First-principles data

Within AM05, a rock-salt hafnium mononitride(001) slab (film 20.4 angstroms in thickness) is found to have a WF of 1.95 eV. Measurements on HfN (Fm-3m) find a work function of 3.7 eV.
HfSiC₂ (space group P3m1, #156) was studied in GLLB-SC, where its conduction-band effective mass equals 0.84 m_0.
A sheet of Sb2Cl3I3 (space group P31m) (1 layer) was studied in PBE+D3(BJ), where its enthalpy of formation equals -0.73 eV per atom.
Neutral copper on the aluminum site (Cu_Al) in PtCuAl₄ (space group I422, #97) (24-atom cell, chemical potentials of the pure elements) was studied in GGA-PBE, where its E_f equals 0.70 eV.
Within r2SCAN+rVV10+SOC, a neutral Te interstitial in CdHg3Te4 (space group Pmm2) (32-atom cell, from the pure elements) (remark: doubtful: it includes the strain energy of another functional's geometry) is found to have an E_f of 1.34 eV.
zinc silicon nitride (space group P3m1, #156) was studied in GGA-PBEsol, where its bulk modulus K equals 184 GPa.
Cd₃Mg₂ZnS₄Se₂ (space group P3m1, #156) was studied in SevenNet-0 (machine-learned potential), where its mean atomic volume equals 25.4 Å^3/atom.
Within GGA-PBEsol, the (010) surface of IrCu5Al4 (space group C2/m) (8.0 Å film) is found to have a surface energy per unit area of 1.57 J/m2.
Within GGA-PBE, a neutral oxygen interstitial (Oᵢ) in In₂CO (space group R3m, #160) (cell size N_atoms = 28) is found to have a N(E) within ~0.4 eV of EF of 0.186 states/eV per atom.
a Co₃Ag(100) slab (space group Pmmn, #59) (film 6.2 angstroms in thickness) was studied in GGA-PBEsol, where its WF equals 5.02 eV.
an ordered GaP₀.₅As₀.₅(112̄0) slab (space group P3m1, #156) (film 7.8 angstroms in thickness) was studied in GGA-PBE, where its valence band maximum below the vacuum level equals 5.36 eV.
Within LDA, a R-manganese(IV) oxide(100) slab (film 18.1 angstroms in thickness) (remark: not the ground state) is found to have a largest local magnetic moment (spin contribution) of 2.356 μ_B.
A neutral platinum interstitial (Ptᵢ) in PtSeTe (space group P3m1, #156) (cell size N_atoms = 27) was studied in GGA-PBE, where its N(E) within ~0.4 eV of EF equals 0.384 states/eV per atom.
A neutral vacant sulfur site (Va_S) in a sheet of tantalum(IV) sulfide (cell size N_atoms = 36) was studied in r²SCAN (remark: doubtful), where its WF equals 5.15 eV.
a rutile-type silicon dioxide(001) slab (film 8.1 angstroms in thickness) was studied in HSE06@PBE, where its electron affinity χ equals 3.65 eV. In experiments on SiO2 (phase not stated), the electron affinity is 0.9 eV.
Within PET-OMat-S (machine-learned potential), W₁₂TaMo (space group P1̄, #2) is found to have a mean atomic volume of 16.3 Å^3/atom.